Computed values

Q: What does r2SCAN give for Au2In3Sn (P-4m2, no. 115)?
A: The a-axis lattice constant is 4.691 Å and the unit cell dimension c is 6.561 Å.

Task: estimate the PET-OMat-S (machine-learned potential) result for ordered Pd5Se0.5S0.5 (P-1, no. 2).
Answer: V/N 15 Å^3/atom